DFT (r2SCAN) run on diplatinum silicide (space group I4/mmm, no. 139), substrate: Si(001) finished: strain at the best simple match to Si(001) = 2.4 %, strain at the best match to Si(001) that keeps its symmetry = 2.4 %, strain at the best simple match to Si(001) that keeps its symmetry = 2.4 %, smallest cell that fits Si(001) within 2% = 163 Å²